We ran r²SCAN on rhombohedral ordered GeS0.25Se0.25Te0.5 in No. 160 (-1% equibiaxial strain in (0001)) and found that its lowest ω_opt(Γ) (< 0 if imaginary) is 40.41 cm^-1.

When Ge in P43212 (+3% biaxial strain in the (001) plane, other dimensions held) is calculated with SevenNet-0 (machine-learned potential), the strain energy is 11.47 meV per atom and the avg. in-plane stress (+ = tension) is 2.665 GPa.

When B2 MnPd in No. 221 is calculated with rev-vdW-DF2 (remark: not the ground state), the net magnetic moment μ is 2.19 Bohr magnetons per atom.

When tetragonal Ag2Ti in No. 129 is calculated with PBEsol, the DOS within ~0.2 eV of EF is 0.535 states/eV per atom.

We ran SevenNet-l3i5 (machine-learned potential) on rhombohedral BiGa2LaO6 in No. 146 and found that its lowest ω_opt(Γ) (< 0 if imaginary) is 101.4 cm^-1.

We ran r²SCAN on Pb5Se4Te in R3m and found that its electron effective mass is 0.63 m_0.

When orthorhombic GeO4Ti in No. 65 (under uniaxial strain of -1.5% in the [001] direction) is calculated with rMS-RPBEl, the strain energy is 3.268 meV per atom and the uniaxial stress σ (positive in tension) is -6.204 GPa.

When Ge3C in R3m is calculated with PBEsol, the incompressibility is 91 GPa.

We ran Stillinger-Weber (force field) on rhombohedral ordered Cd0.4Zn0.6Se0.4Te0.6 in No. 160 and found that its isotropic shear modulus μ (Hill approximation) is 24.67 GPa, its E_VRH is 64.37 GPa, its second-order elastic constant C11 is 85.35 GPa, its second-order elastic constant C12 is 37.46 GPa, its second-order elastic constant C13 is 37.31 GPa and its second-order elastic constant C33 is 100.8 GPa.

We ran HSE06 on orthorhombic BCNb2 in No. 38 and found that its DOS within ~0.2 eV of EF is 0.311 states/eV per atom and its ⟨vF⟩ is 7.365 10⁵ m/s.

When monoclinic CCs2N2 in No. 12 is calculated with MACE-MPA-0 (machine-learned potential), the formation energy from the elements is -0.51 eV/atom.

When PbCdSn2Te4 in Pmmm is calculated with PBEsol, the elastic Debye temperature θD is 193.6 K.